intermetallic Ta<sub>3</sub>W<sub>5</sub> [P4/mmm, no. 123] | r2SCAN+SOC | density of states within about 0.2 eV of the Fermi energy 0.437 states/eV per atom
Sc2AlO [P63/mmc] | optB86b-vdW | density of states within about 0.2 eV of the Fermi energy 0.406 states/eV per atom
intermetallic Y<sub>3</sub>RuNi<sub>2</sub> [P4/mmm, no. 123] | HSE | density of states within about 0.2 eV of the Fermi energy 0.469 states/eV per atom
Zr3VC2N2 [P-6m2] | r2SCAN-L | density of states within about 0.2 eV of the Fermi energy 0.394 states/eV per atom
intermetallic Zr<sub>2</sub>Cu<sub>3</sub>In<sub>2</sub> [R-3m, no. 166] | HSE | density of states within about 0.2 eV of the Fermi energy 0.538 states/eV per atom
MnPd2Pb [Fm-3m], +2.4% biaxial strain in the (001) plane, other dimensions held | r²SCAN | density of states within about 0.2 eV of the Fermi energy 0.453 states/eV per atom | Fermi-surface average of v<sub>F</sub> 7.058 10⁵ m/s | electron spin polarization in an energy window around E<sub>F</sub> 0.30 % | max. atomic spin moment m<sub>s</sub> 4.459 μB | strain energy 12.55 meV per atom | avg. in-plane stress (+ = tension) 4.579 GPa
barium copper silicide BaCuSi<sub>2</sub> [R-3m, no. 166] | LDA | density of states within about 0.2 eV of the Fermi energy 0.349 states/eV per atom
ZrMoW2N2 [Amm2] | GGA-PBEsol | density of states within about 0.2 eV of the Fermi energy 0.611 states/eV per atom | polarization-averaged intraband plasma energy 2.805 eV | direction-averaged resistivity scaling figure of merit (ρ<sub>0λ</sub>) 19.21 10⁻¹⁶ Ω m²
platinum germanide PtGe<sub>2</sub> [Pnnm, no. 58] | HSE | density of states within about 0.2 eV of the Fermi energy 0.293 states/eV per atom
intermetallic Ti<sub>3</sub>Mn [Immm, no. 71], at 1.5 gigapascals | BEEF-vdW | density of states within about 0.2 eV of the Fermi energy 0.962 states/eV per atom | Fermi-surface average of v<sub>F</sub> 2.651 10⁵ m/s
famatinite Cu3SbS4 [I-42m], -1% uniaxial strain along [100] | GGA-PBEsol | density of states within about 0.2 eV of the Fermi energy 0.264 states/eV per atom | strain energy 0.281 meV per atom | σ<sub>uniaxial</sub> (tensile > 0) -0.488 GPa
chromium nitride Cr<sub>2</sub>N [P6<sub>3</sub>/mmc, no. 194] | LDA | density of states within about 0.2 eV of the Fermi energy 1.052 states/eV per atom
intermetallic HfFeGa<sub>5</sub> [P4/mmm, no. 123] | r²SCAN | density of states within about 0.2 eV of the Fermi energy 0.344 states/eV per atom
orthorhombic OsB<sub>2</sub>, +2% equibiaxial strain in (001) | WC | density of states within about 0.2 eV of the Fermi energy 0.213 states/eV per atom
Ti2AgH2 [I4/mmm], on the lattice of Ti2FeH2 | r²SCAN | density of states within about 0.2 eV of the Fermi energy 0.931 states/eV per atom
A15 V3Ge [Pm-3n], +1.2% uniaxial strain along [110] | HSE | density of states within about 0.2 eV of the Fermi energy 0.822 states/eV per atom | strain energy -0.669 meV per atom | σ<sub>uniaxial</sub> (tensile > 0) 1.974 GPa